First-principles data

compound	space group	theory	result
NiCu4	R-3m	r2SCAN	elastic constant (C11) 293 GPa; elastic constant (C12) 127 GPa; elastic constant (C13) 106 GPa; elastic constant (C33) 313 GPa; elastic constant (C44) 55.7 GPa; elastic constant (C14) -32.1 GPa
La2InGaSe5	Cmc21	r2SCAN+rVV10	elastic constant (C11) 103 GPa; elastic constant (C12) 20.7 GPa; elastic constant (C13) 33.4 GPa; elastic constant (C22) 21.3 GPa; elastic constant (C23) 24.6 GPa; elastic constant (C33) 67.6 GPa